According to r2SCAN meta-GGA, ZrPdZn intermetallic (#189) has an interband imaginary permittivity ε″ at 0.5 eV of 117, an interband imaginary permittivity ε″ at 0.75 eV of 41, an interband imaginary permittivity ε″ at 1 eV of 28, an interband imaginary permittivity ε″ at 1.25 eV of 20, an interband imaginary permittivity ε″ at 1.5 eV of 21 and an interband imaginary permittivity ε″ at 2 eV of 25.